First-principles data

rev-vdW-DF2//r2SCAN+rVV10 run on bare Ru(0001) surface, inhibitor layer of butylamine (bound by BuNH2 → C4H10N* + ½ H2), slab cell with a surface area of 1.57 nm² (remark: r2SCAN+rVV10 missed its lab check on layers' densities and losses) finished: saturation coverage (until sites run out or further molecules gain over 1.1 eV less than the first) = 2.5 molecules per nm²
PBEsol on r2SCAN geometries run on B2 Ti1 (P6/mmm, hexagonal), diffusion of interstitial W (remark: not checked against measurements; may not be converged with the cell's size) finished: solution energy at the highest saddle (against bulk W) = 14.78 eV